Computed values

At the r²SCAN level, tetragonal Ti2HfN3 (I4/mmm) shows a density of states within about 0.4 eV of the Fermi level of 0.371 states/eV per atom. At the GGA-PBEsol level, the (110) facet of Heusler Co2MnSi (Fm-3m) (slab thickness = 3.9 Å) shows a magnetic moment of 1.11 μB/atom. At the SevenNet-0 (machine-learned potential) level, rhombohedral AlZnScO4 (R3m) shows a shear modulus (Hill average) of 63.33 GPa, a Young's modulus (Hill average) of 168.6 GPa, an elastic constant C11 of 250.7 GPa, an elastic constant C12 of 126.3 GPa, an elastic constant C13 of 117.6 GPa and an elastic constant C33 of 272.9 GPa. At the r²SCAN level, trigonal ordered Cd0.5Mg0.5S0.5Te0.5 (P3m1) shows a volume of 29.1 Å³/atom. According to SevenNet-l3i5 (machine-learned potential), the (11-20) surface of ZrNbC2 (R-3m) (4.9 Å film) has a surface energy of 2.94 J/m2. According to GGA-PBEsol, the (110) facet of zinc-blende GaP (F-43m) (slab thickness = 3.9 Å) has a surface energy of 0.70 J/m2. Measurements on the (110) surface of GaP (F-43m) find a surface energy of 0.94 J/m² ((110) face, fracture energy, fracture experiments). At the GGA-PBE level, B substituting for F in Li2F (P-3m1) (1 in 9) shows a density of states within about 0.4 eV of the Fermi level of 0.157 states/eV per atom. According to revPBE, the (100) facet of beta-GaAlO3 (slab thickness = 20.9 Å) has an electron affinity of 4.10 eV.